First-principles data

According to r2SCAN, tetragonal LaYV2O8 (space group I-4, No. 82) (-3% (100) biaxial strain, out-of-plane dimension fixed) has a low-frequency dielectric constant of 15.8. At the PBEsol level, Ag3PS4 (space group Pmn21) (remark: doubtful) shows a low-frequency dielectric constant of 10.1. According to PBEsol, tetragonal RbLiCl2 (space group P4/nmm, No. 129) has a low-frequency dielectric constant of 7.4. According to r2SCAN, alpha-BeO (uniaxial strain ε = +2% along [1-100]) has a low-frequency dielectric constant of 7.1. In experiments on unstrained BeO (P63mc), the static permittivity is 7 (ceramic, at 1 MHz). At the PBEsol level, monoclinic CaTa2O6 (space group C2/m, No. 12) shows a low-frequency dielectric constant of 13.7. As measured, CaTa2O6 (phase not stated) has a static permittivity of 21.2 (ceramic, sintered at 1600 C). According to PBEsol, tetragonal CuPS3 (space group P42/mnm, No. 136) (at p = 6 GPa) (remark: doubtful) has a low-frequency dielectric constant of 11.3. According to PBEsol, rhombohedral Ca2LaNbO6 (space group R3, No. 146) (under biaxial strain of +2% in the (0001) plane) has a low-frequency dielectric constant of 24.1. As measured, unstrained Ca(La0.5Nb0.5)O3 (alloy, perovskite, P21/c) has a static permittivity of 23 (ceramic, microwave frequency). According to r2SCAN, monoclinic La3NOSe2 (space group C2/m, No. 12) has a low-frequency dielectric constant of 19.6. According to PBEsol, BaSrCaS3 (space group C2/m) has a low-frequency dielectric constant of 13.2. At the PBEsol level, tetragonal Cs2CaH2F2 (space group I4/mmm, No. 139) (at p = 1 GPa) shows a low-frequency dielectric constant of 8.1. According to PBEsol, orthorhombic HfO2 (space group Pbcn, No. 60) has a low-frequency dielectric constant of 23.0. As measured, HfO2 (phase not stated) has a static permittivity of 25 (bulk value). At the BLYP level, cubic LiTiRhPb (space group F-43m, No. 216) (remark: doubtful) shows a low-frequency dielectric constant of 43.7. At the r2SCAN level, rhombohedral Be3CdS2Se2 (space group R3m, No. 160) shows a low-frequency dielectric constant of 8.8. According to PBEsol, hexagonal CsLiS (space group P-6m2, No. 187) has a low-frequency dielectric constant of 9.2. At the PBEsol level, triclinic Cd2Mg3ZnS2Se4 (space group P1, No. 1) shows a low-frequency dielectric constant of 8.5. According to PBEsol, BaO2 (space group Cmcm) (-3.6% uniaxial strain along [010], other dimensions held) has a low-frequency dielectric constant of 8.3. Experimentally, unstrained BaO2 (I4/mmm) has a static permittivity of 10.7 (298 K, at 2 MHz). According to r2SCAN, trigonal NaCaLaF6 (space group P3, No. 143) (under biaxial strain of -1% in the (0001) plane) has a low-frequency dielectric constant of 8.9. At the r2SCAN level, BeTe (space group F-43m) shows a low-frequency dielectric constant of 8.2. According to r2SCAN, orthorhombic Li2CdCl2Br2 (space group Cmmm, No. 65) (at the lattice parameters of Li2MgCl2Br2) has a low-frequency dielectric constant of 13.9. At the r2SCAN level, monoclinic MgBi2O4 (space group C2/m, No. 12) shows a low-frequency dielectric constant of 27.6. At the r2SCAN level, monoclinic Sc4GeO8 (space group C2/m, No. 12) shows a low-frequency dielectric constant of 14.9. According to r2SCAN, tetragonal Al2GeSe (space group I-42d, No. 122) (under biaxial strain of +3% in the (001) plane) has a low-frequency dielectric constant of 12.8. At the PBEsol level, monoclinic Li2LaScTe4 (space group P2/m, No. 10) (remark: doubtful) shows a low-frequency dielectric constant of 25.4. According to PBEsol, tetragonal Rb4SSe (space group P4/mmm, No. 123) has a low-frequency dielectric constant of 6.2.